underdense amorphous InGaZnO4 of density 5.24 g/cm³, O atom (bonded to 1 Ga and 2 Zn; 2.81 Å from the defect) at an O vacancy holding one H (charge +1; as H on metal; the missing O was bonded to 2 Ga and 1 Zn; nearest metals Ga at 1.9 Å, Zn at 2.7 Å, Ga at 3.1 Å, Zn at 3.2 Å and Ga at 3.3 Å) / HSE06 on r²SCAN geometries (remark: such values missed their lab check; a learned potential made the glass) / oxygen-17 quadrupolar coupling C_Q 5.13 MHz